DFT results

According to r2SCAN + SOC, rhombohedral ZnAlSbTe (space group R3m) has a ni(900 K) of 3.8e+15 per cm³. According to r2SCAN, quasi-skutterudite Ca3Co4Sn13 has a vibrational free energy at 50 K of 22 meV atom⁻¹, a vibrational free energy at 100 K of 16 meV atom⁻¹, a vibrational free energy at 200 K of -10 meV atom⁻¹, a vibrational free energy at 298 K of -47 meV atom⁻¹, a vibrational free energy at 600 K of -205 meV atom⁻¹ and a vibrational free energy at 1000 K of -474 meV atom⁻¹. At the r2SCAN level, monoclinic AgHfVO5 (space group C2/c) (remark: has imaginary modes; without LO-TO splitting) shows a highest Γ-point phonon frequency of 926 1/cm. At the r2SCAN + SOC level, negative charge carriers (e⁻) in tetragonal MgBeSn2As4 (space group I-4) (remark: The undoped crystal's own electrons and holes change the coefficient by 10 μV/K or more up to 10¹⁸ per cm³ at 900 K, and the second set's often at heavier doping and lower temperature too. Those values hang on the gap, and on giving electrons and holes the same relaxation time. r2SCAN usually makes a gap too narrow. HSE06 gives these bands a gap of 1.20 eV) shows a (PF/τ)_max (300 K, abs(S) ≥ 100 μV/K) of 5.4 ×10¹⁰ W/(m K² s) and a (PF/τ)_max (600 K, abs(S) ≥ 100 μV/K) of 17 ×10¹⁰ W/(m K² s). At the r2SCAN level, orthorhombic Cu3TaSe2S2 (space group Cmm2) shows a square root of the per-axis mean-square displacement (MSD) of Cu at 0 K of 0.051 Å, a square root of the per-axis mean-square displacement (MSD) of Ta at 0 K of 0.030 Å, a square root of the per-axis mean-square displacement (MSD) of Se at 0 K of 0.042 Å and a square root of the per-axis mean-square displacement (MSD) of S at 0 K of 0.050 Å. At the r2SCAN+rVV10 and r2SCAN level, Ba2YInS5 (space group Cmc21) shows a Fröhlich coupling constant α for electrons of 1.34, a conduction-band polaron binding energy of 43 meV, a polaron-renormalized electron effective mass of 0.42 m0, a Fröhlich coupling constant α for holes of 2.44, an E_bind of the hole polaron of 81 meV and a polaron-renormalized hole effective mass of 2.1 m0. According to r2SCAN, Zn3(AsO4)2 (space group P21/c) has a Δa/a0 in percent at a ΔV/V0 of 1% of -0.02, a relative change in lattice constant b (%) for a volume expansion of 1% of 0.43 and a percent c-axis strain at 1% volumetric strain of 0.32. According to r2SCAN, 6H-perovskite Ba3CaRu2O9 (remark: has imaginary modes; without LO-TO splitting) has a highest Γ-point phonon frequency of 798 1/cm.